First-principles data

optB88-vdW//rev-vdW-DF2 predicts that the reaction PtF6(g) + 5/2 SiH2Cl2(g) → PtSi(s) + 3/2 SiF4(g) + 5 HCl(g) (remark: this method missed its lab check, putting depositions too far uphill) has an electronic reaction energy of -13.54 eV, a reaction free energy with each gas at 1 bar (200 °C) of -15.22 eV, a reaction free energy with each gas at 1 bar (300 °C) of -15.56 eV and a reaction free energy with each gas at 1 bar (400 °C) of -15.90 eV.
r2SCAN+rVV10//rev-vdW-DF2 predicts that the reaction W(CO)6(g) + 2/3 Si3H8(g) → WSi2(s) + 6 CO(g) + 8/3 H2(g) (remark: this method missed its lab check, putting depositions too far uphill) has an electronic reaction energy of 3.61 eV, a reaction free energy with each gas at 1 bar (200 °C) of -1.08 eV, a reaction free energy with each gas at 1 bar (300 °C) of -1.97 eV and a reaction free energy with each gas at 1 bar (400 °C) of -2.84 eV.
RPBE//rev-vdW-DF2 predicts that the reaction 6 MoOCl3(g) → Mo(s) + 4 MoOCl4(g) + MoO2Cl2(g) (remark: this method missed its lab check, putting depositions too far uphill) has an electronic reaction energy of 0.40 eV, a reaction free energy with each gas at 1 bar (200 °C) of 2.34 eV, a reaction free energy with each gas at 1 bar (300 °C) of 2.73 eV and a reaction free energy with each gas at 1 bar (400 °C) of 3.12 eV.
optB88-vdW//rev-vdW-DF2 predicts that the reaction Al(CH3CH(CH2)CH3)3(g) + Ti(C6H6)2(g) → TiAl(s) + 21/8 CH3C(CH2)CH3(g) + 9/2 CH3CCH(g) (remark: this method missed its lab check, putting depositions too far uphill) has an electronic reaction energy of 9.11 eV, a reaction free energy with each gas at 1 bar (200 °C) of 4.16 eV, a reaction free energy with each gas at 1 bar (300 °C) of 3.22 eV and a reaction free energy with each gas at 1 bar (400 °C) of 2.29 eV.
rev-vdW-DF2 predicts that the reaction of gaseous NbBr5 with 13/2 SiH2I2(g) to give solid NbSi2, 5/4 SiBr4(g), 13/4 SiI4(g) and 13/2 H2(g) (remark: this method missed its lab check, putting depositions too far uphill) has an electronic reaction energy of -2.10 eV, a reaction free energy with each gas at 1 bar (200 °C) of -3.35 eV, a reaction free energy with each gas at 1 bar (300 °C) of -3.57 eV and a reaction free energy with each gas at 1 bar (400 °C) of -3.80 eV.
r2SCAN+rVV10//rev-vdW-DF2 gives the reaction 4 RuSi(s) + Ru(Me-amd)2(CO)2(g) → Si3N4(s) + SiO2(s) + 5 Ru(s) + 11/2 C(s) + 9/2 CH4(g) (Me-amd: N,N'-dimethylacetamidinate) (remark: this method missed its lab check, putting depositions too far uphill) an electronic reaction energy of -12.80 eV, a reaction free energy with each gas at 1 bar (200 °C) of -14.10 eV, a reaction free energy with each gas at 1 bar (300 °C) of -14.30 eV and a reaction free energy with each gas at 1 bar (400 °C) of -14.48 eV.
RPBE//rev-vdW-DF2 gives the reaction Ru(C2H5)Cp(CO)2(g) + 8 O2(g) → Ru(s) + 9 CO2(g) + 5 H2(g) (remark: this method missed its lab check, putting depositions too far uphill) an electronic reaction energy of -31.71 eV, a reaction free energy with each gas at 1 bar (200 °C) of -34.88 eV, a reaction free energy with each gas at 1 bar (300 °C) of -35.41 eV and a reaction free energy with each gas at 1 bar (400 °C) of -35.95 eV.
rev-vdW-DF2 predicts that the reaction NiCp(NO)(g) + 2 SiH3CH3(g) → NiSi2(s) + CpH(g) + HCHO(g) + 3/2 H2(g) + CH3(g) + NH3(g) (remark: this method missed its lab check, putting depositions too far uphill) has an electronic reaction energy of -0.32 eV, a reaction free energy with each gas at 1 bar (200 °C) of -1.82 eV, a reaction free energy with each gas at 1 bar (300 °C) of -2.13 eV and a reaction free energy with each gas at 1 bar (400 °C) of -2.44 eV.
RPBE//rev-vdW-DF2 gives the reaction 11/3 TiSi2(s) + Ti(CH3)2Cp2(g) → 22/3 SiC(s) + 14/3 TiC(s) + 8 H2(g) (remark: this method missed its lab check, putting depositions too far uphill) an electronic reaction energy of -2.27 eV, a reaction free energy with each gas at 1 bar (200 °C) of -7.18 eV, a reaction free energy with each gas at 1 bar (300 °C) of -7.84 eV and a reaction free energy with each gas at 1 bar (400 °C) of -8.51 eV.
rev-vdW-DF2 predicts that the reaction Rh(CH2CHCH2)3(g) + 9 (CH3)2NNH2(g) → Rh(s) + 9 CH3NCH2(g) + 9 HCN(g) + 33/2 H2(g) (remark: this method missed its lab check, putting depositions too far uphill) has an electronic reaction energy of 15.89 eV, a reaction free energy with each gas at 1 bar (200 °C) of -5.51 eV, a reaction free energy with each gas at 1 bar (300 °C) of -9.02 eV and a reaction free energy with each gas at 1 bar (400 °C) of -12.57 eV.
RPBE//rev-vdW-DF2 predicts that the reaction 1/2 [Cu(Me-amd)]2(g) + 8/3 [AlH(CH3)2]2(g) → CuAl(s) + 1/3 Al(Me-amd)(CH3)2(g) + 2/3 AlH2(Me-amd)(g) + 10/3 Al(CH3)3(g) + 2 H2(g) (Me-amd: N,N'-dimethylacetamidinate) (remark: this method missed its lab check, putting depositions too far uphill) has an electronic reaction energy of -0.27 eV, a reaction free energy with each gas at 1 bar (200 °C) of -2.81 eV, a reaction free energy with each gas at 1 bar (300 °C) of -3.29 eV and a reaction free energy with each gas at 1 bar (400 °C) of -3.78 eV.
r2SCAN+rVV10//rev-vdW-DF2 predicts that the reaction Ir(EtCp)(cod)(g) + 67/4 O2(g) → Ir(s) + 15 CO2(g) + 7 H2(g) + 7/2 H2O(g) (cod: 1,5-cyclooctadiene) (remark: this method missed its lab check, putting depositions too far uphill) has an electronic reaction energy of -65.62 eV, a reaction free energy with each gas at 1 bar (200 °C) of -71.01 eV, a reaction free energy with each gas at 1 bar (300 °C) of -71.95 eV and a reaction free energy with each gas at 1 bar (400 °C) of -72.92 eV.